PbSnTe2 (space group R-3m); r2SCAN+rVV10; lowest optical vibration 16 cm⁻¹; highest vibration at Γ, with the longitudinal shift 126 cm⁻¹
Fe3(P2O7)2 (space group P21/c); r2SCAN+U; lowest optical vibration 114 cm⁻¹
Zn2VO4 (space group Imma); r2SCAN+U; lowest optical vibration 87 cm⁻¹
BaMo4O8(PO4)2 (space group I-42m); r2SCAN+U; lowest optical vibration 66 cm⁻¹; highest vibration at Γ, with the longitudinal shift 1081 cm⁻¹; width of negative permittivity between 770 and 1250 cm⁻¹ 87.6 cm⁻¹
Li4Mo3O8 (space group C2); r2SCAN+U; lowest optical vibration 85 cm⁻¹
FeTiO3 (space group P-1); r2SCAN+U; lowest optical vibration 171 cm⁻¹
FeZrSbO6 (space group P312); r2SCAN; lowest optical vibration 119 cm⁻¹
CuV2O6 (space group P-1); r2SCAN+U; lowest optical vibration 106 cm⁻¹
GeSiSe3 (space group P21/c); r2SCAN+D4; lowest optical vibration 30 cm⁻¹; highest vibration at Γ, with the longitudinal shift 495 cm⁻¹; total width of the hyperbolic ranges 140.1 cm⁻¹; lowest polar vibration 42 cm⁻¹
CaLaFeSbO6 (space group P1); r2SCAN+U; lowest optical vibration 85 cm⁻¹
Rb3DyV2O8 (space group P-3m1); r2SCAN; lowest optical vibration 30 cm⁻¹; width of negative permittivity between 770 and 1250 cm⁻¹ 43.3 cm⁻¹
LiVO3 (space group R3c); r2SCAN; lowest optical vibration 184 cm⁻¹; width of negative permittivity between 770 and 1250 cm⁻¹ 99.2 cm⁻¹
NaInSe2 (space group Fd-3m); r2SCAN+rVV10; lowest optical vibration 52 cm⁻¹; highest vibration at Γ, with the longitudinal shift 221 cm⁻¹